Simulation summary

At the HSE06 on r2SCAN+rVV10 geometries level, untwisted double-layer WS2 with staggered AbA BcB stacking order (at 2 GPa vertical pressure, sites listed from the bottom up, capitals for anions) (remark: not checked against measurements) shows a valence band maximum relative to the vacuum above (at Γ) of -5.633 eV, a share of the valence band maximum on layer 1 from the bottom of 46 %, a share of the valence band maximum on layer 2 from the bottom of 54 %, a conduction band minimum relative to the vacuum above (at K) of -3.905 eV, a share of the conduction band minimum on layer 1 from the bottom of 100 % and a share of the conduction band minimum on layer 2 from the bottom of 0.00 %. At the rev-vdW-DF2 with spin-orbit coupling level, few-layer WSe2 (N = 3) in the AbA BaB AbA configuration (sites labeled bottom to top, uppercase for anions and lowercase for cations) (remark: not checked against measurements) shows a valence band maximum relative to the vacuum above (at K) of -5.081 eV, a share of the valence band maximum on layer 1 from the bottom of 48 %, a share of the valence band maximum on layer 2 from the bottom of 4 %, a share of the valence band maximum on layer 3 from the bottom of 48 %, a conduction band minimum relative to the vacuum above (at 0.53 of the way from Γ to K) of -4.034 eV and a share of the conduction band minimum on layer 1 from the bottom of 18 %. According to LDA, a parallel bilayer of CdI2-type ZnCl2 on H-MoTe2 in AbA BcA stacking (stacking order: bottom → top, anions: uppercase, in-plane lattices: strained to match) (remark: not checked against measurements) has a valence band maximum relative to the vacuum above of -5.020 eV and a conduction band minimum relative to the vacuum above of -3.758 eV. At the LDA level, a 3-layer stack of InSe in AbbA CaaC AbbA stacking (sites labeled bottom to top, uppercase for anions and lowercase for cations) (remark: not checked against measurements) shows a valence band maximum relative to the vacuum above of -5.629 eV and a conduction band minimum relative to the vacuum above of -4.814 eV. At the LDA level, 8-layer MoSe2 with AbA BcB CaC AbA BcB CaC AbA BcB stacking (sites labeled bottom to top, uppercase for anions and lowercase for cations) (remark: not checked against measurements) shows a valence band maximum relative to the vacuum above of -5.273 eV and a conduction band minimum relative to the vacuum above of -4.726 eV. According to rev-vdW-DF2 with spin-orbit coupling, an antiparallel bilayer of HfS2 in AbC AcB stacking (at +4% biaxial strain, sites lettered from the bottom, anions in capitals) (remark: not checked against measurements) has a valence band maximum relative to the vacuum above (at 0.25 of the way from Γ to K) of -6.648 eV, a share of the valence band maximum on layer 1 from the bottom of 50 %, a share of the valence band maximum on layer 2 from the bottom of 50 %, a conduction band minimum relative to the vacuum above (at M) of -5.209 eV, a share of the conduction band minimum on layer 1 from the bottom of 52 % and a share of the conduction band minimum on layer 2 from the bottom of 48 %. According to LDA, a 5-layer stack of BN in Ab Bc Ab Ca Ab stacking (sites lettered from the bottom, anions in capitals) (remark: not checked against measurements) has a valence band maximum relative to the vacuum above of -6.033 eV and a conduction band minimum relative to the vacuum above of -1.970 eV. At the r2SCAN+rVV10 level, 2D In2Se3 (monolayer, structure type α-In2Se3) (under +4% biaxial strain, relaxed from a polar initial structure, fourfold-coordinated metal at the bottom and sixfold-coordinated metal on top) (remark: not checked against measurements) shows a valence band maximum relative to the vacuum above (at 0.41 of the way from Γ to M) of -6.880 eV and a conduction band minimum relative to the vacuum above (at Γ) of -5.878 eV. According to r2SCAN+rVV10, a 60°-aligned MoS2 (bottom)/WS2 (top) heterobilayer with stacking order AbA-CbC (stacking order: bottom → top, anions: uppercase, in-plane lattices: strained to match) (remark: not checked against measurements) has a valence band maximum relative to the vacuum above (at Γ) of -5.623 eV, a share of the valence band maximum on layer 1 from the bottom of 39 %, a share of the valence band maximum on layer 2 from the bottom of 61 %, a conduction band minimum relative to the vacuum above (at K) of -4.362 eV, a share of the conduction band minimum on layer 1 from the bottom of 100 % and a share of the conduction band minimum on layer 2 from the bottom of 0.00 %. According to optB86b-vdW, few-layer MoS2 (N = 3) in the AbA CaC AbA configuration (sites labeled bottom to top, uppercase for anions and lowercase for cations) (remark: not checked against measurements) has a valence band maximum relative to the vacuum above of -5.598 eV and a conduction band minimum relative to the vacuum above of -4.491 eV. According to HSE06 on r2SCAN+rVV10 geometries, a bilayer of WSSe (S-W-Se from the bottom) on MoSSe (Se-Mo-S from the bottom) in AbA CaC stacking (sites lettered from the bottom, anions in capitals, strained to a common lattice) (remark: not checked against measurements) has a valence band maximum relative to the vacuum above (at Γ) of -4.984 eV, a share of the valence band maximum on layer 1 from the bottom of 44 %, a share of the valence band maximum on layer 2 from the bottom of 56 %, a conduction band minimum relative to the vacuum above (at K) of -3.587 eV, a share of the conduction band minimum on layer 1 from the bottom of 100 % and a share of the conduction band minimum on layer 2 from the bottom of 0.00 %. According to optB86b-vdW, the ZrS2/Ga2Se3 heterobilayer with polar α-In2Se3-type Ga2Se3 (1×1 ZrS2 on the tetrahedral side of a 1×1 polar layer strained to match, P toward ZrS2) (remark: not checked against measurements; rough, as the gap is nearly or fully closed) has a valence band maximum relative to the vacuum above of -5.440 eV and a conduction band minimum relative to the vacuum above of -5.499 eV. At the HSE06 on r2SCAN+rVV10 geometries level, a bilayer of α-In2Se3-type Ga2S3 (fourfold side down) on α-In2Se3-type Ga2S3 (fourfold side up) in AcBbA CbBaC stacking (sites labeled bottom to top, uppercase for anions and lowercase for cations) (remark: not checked against measurements) shows a valence band maximum relative to the vacuum above (at 0.31 of the way from Γ to M) of -7.505 eV, a share of the valence band maximum on layer 1 from the bottom of 50 %, a share of the valence band maximum on layer 2 from the bottom of 50 %, a conduction band minimum relative to the vacuum above (at Γ) of -4.877 eV, a share of the conduction band minimum on layer 1 from the bottom of 50 % and a share of the conduction band minimum on layer 2 from the bottom of 50 %. At the LDA level, untwisted (0°) bilayer HfSe2 in the AbC BcA registry (sites labeled bottom to top, uppercase for anions and lowercase for cations) (remark: not checked against measurements; rough, as the gap is nearly or fully closed) shows a valence band maximum relative to the vacuum above of -5.517 eV and a conduction band minimum relative to the vacuum above of -5.388 eV. At the r2SCAN+rVV10 level, monolayer NbOCl2 in the NbOI2 structure (at +2% strain along the metal-oxygen chain axis with the other axis held, relaxed from a polar start) (remark: not checked against measurements) shows a valence band maximum relative to the vacuum above (at 0.75 of the way from X to S) of -6.265 eV and a conduction band minimum relative to the vacuum above (at Y) of -4.989 eV. According to rev-vdW-DF2, a bilayer of α-In2Se3-type Ga2Se3 (fourfold side down) in AbBcA CbBaC stacking (sites labeled bottom to top, uppercase for anions and lowercase for cations) (remark: not checked against measurements; rough, as the gap is nearly or fully closed) has a valence band maximum relative to the vacuum above of -6.176 eV and a conduction band minimum relative to the vacuum above of -6.148 eV. According to optB86b-vdW, a bilayer of WSSe (Se-W-S from the bottom) on WSe2 in AbA CbC stacking (sites lettered from the bottom, anions in capitals, strained to a common lattice) (remark: not checked against measurements) has a valence band maximum relative to the vacuum above of -5.870 eV and a conduction band minimum relative to the vacuum above of -4.464 eV. According to rev-vdW-DF2 with spin-orbit coupling, monolayer H-WSTe (S–W–Te, S side down) stacked on monolayer MoSe2 in the AbA CbC configuration (stacking order: bottom → top, anions: uppercase, in-plane lattices: strained to match) (remark: not checked against measurements) has a valence band maximum relative to the vacuum above (at Γ) of -3.880 eV, a share of the valence band maximum on layer 1 from the bottom of 51 %, a share of the valence band maximum on layer 2 from the bottom of 49 %, a conduction band minimum relative to the vacuum above (at 0.56 of the way from Γ to K) of -3.348 eV, a share of the conduction band minimum on layer 1 from the bottom of 6 % and a share of the conduction band minimum on layer 2 from the bottom of 94 %. At the PBEsol level, CuInP2S6 (monolayer, structure type CuInP2S6) (+1% equibiaxial strain, geometry optimization from a polar initial guess, dipole moment upward) (remark: not checked against measurements) shows a valence band maximum relative to the vacuum above of -5.882 eV and a conduction band minimum relative to the vacuum above of -4.230 eV. According to HSE06 on r2SCAN+rVV10 geometries, a parallel two-layer stack with ZrSe2 (AbC) below and SnSe2 (BcA) above (stacking order: bottom → top, anions: uppercase, in-plane lattices: strained to match) (remark: not checked against measurements) has a valence band maximum relative to the vacuum above (at Γ) of -6.275 eV, a share of the valence band maximum on layer 1 from the bottom of 98 %, a share of the valence band maximum on layer 2 from the bottom of 2 %, a conduction band minimum relative to the vacuum above (at M) of -5.184 eV, a share of the conduction band minimum on layer 1 from the bottom of 48 % and a share of the conduction band minimum on layer 2 from the bottom of 52 %. According to HSE06 on r2SCAN+rVV10 geometries, an antiparallel bilayer of H-MoTe2 in AbA BaB stacking (sites labeled bottom to top, uppercase for anions and lowercase for cations) (remark: not checked against measurements) has a valence band maximum relative to the vacuum above (at K) of -5.166 eV, a share of the valence band maximum on layer 1 from the bottom of 50 %, a share of the valence band maximum on layer 2 from the bottom of 50 %, a conduction band minimum relative to the vacuum above (at 0.60 of the way from Γ to K) of -3.712 eV, a share of the conduction band minimum on layer 1 from the bottom of 50 % and a share of the conduction band minimum on layer 2 from the bottom of 50 %. At the rev-vdW-DF2 level, monolayer MoSe2 on a polar monolayer of CuBiP2Se6 (2×2 on 1×1 cells, the polar layer strained to fit, the polar layer's dipole towards MoSe2, which lies on its side with the Cu) (remark: not checked against measurements) shows a valence band maximum relative to the vacuum above of -5.539 eV and a conduction band minimum relative to the vacuum above of -4.390 eV. According to rev-vdW-DF2 with spin-orbit coupling, a 180°-twisted SnS2 bilayer with AbC AcB stacking (biaxially strained by -2%, stacking written from the bottom layer up, anion sites capitalized) (remark: not checked against measurements) has a valence band maximum relative to the vacuum above (at 0.27 of the way from Γ to M) of -6.727 eV, a share of the valence band maximum on layer 1 from the bottom of 57 %, a share of the valence band maximum on layer 2 from the bottom of 43 %, a conduction band minimum relative to the vacuum above (at M) of -5.443 eV, a share of the conduction band minimum on layer 1 from the bottom of 38 % and a share of the conduction band minimum on layer 2 from the bottom of 62 %. At the rev-vdW-DF2 level, ML HfSe2 atop polar ML CuInP2Se6 (√3×√3 HfSe2 on the Cu side of the 1×1 polar layer, rotated 30°, polar layer strained to match and polarized toward the interface) (remark: not checked against measurements) shows a valence band maximum relative to the vacuum above of -5.665 eV and a conduction band minimum relative to the vacuum above of -5.177 eV.